Simulation summary

## hafnium aluminum nitride Hf₃AlN (Cmcm)
Meep, on r2SCAN results
wire-grid extinction ratio at 365 nm: 26.1 dB
wire-grid transmittance at 365 nm: 65 %

## scandium bismuth telluride Sc₂BiTe (Pbcm)
Meep, on r2SCAN+rVV10 results
wire-grid extinction ratio at 365 nm: 24.2 dB
wire-grid transmittance at 365 nm: 67 %

## CoNb3S6 (P6322)
Meep, on r2SCAN results
wire-grid extinction ratio at 365 nm: 28.2 dB
wire-grid transmittance at 365 nm: 66 %

## barium platinum germanide BaPt₅Ge₂ (Immm)
Meep, on r2SCAN results
wire-grid extinction ratio at 365 nm: 22.3 dB
wire-grid transmittance at 365 nm: 65 %